Within PBEsol ΔSCF on r2SCAN+rVV10 geometries, a C atom (bonded to 2 H and 2 C; C-C 1.52 to 1.53 Å) of intact adsorbed BuOH on dried a-SiO2 with strained, exposed Si atoms and 1.4 free OH groups per nm² (adsorbed at an areal density of 0.69/nm²) (remark: its lab check passed, but had no case like this; one small patch, and a learned potential made the glass; the surface is metastable, as it has a lower form) is found to have a C 1s BE (vs. E_vac of the adsorbate-free surface, one-point calibration to experiment) of 290.75 eV.